## GeAsSe [#52], potassium interstitial
DD-RSH-CAM results
remark: this charge state isn't settled
K–Se nearest-neighbour bond length for charge +1: 2.92 Å
K–Se nearest-neighbour bond length for charge -1: 2.93 Å

## 2H-molybdenum diselenide [#194], potassium interstitial
DFT-HSE06 results
K–Se nearest-neighbour bond length for charge +1: 2.76 Å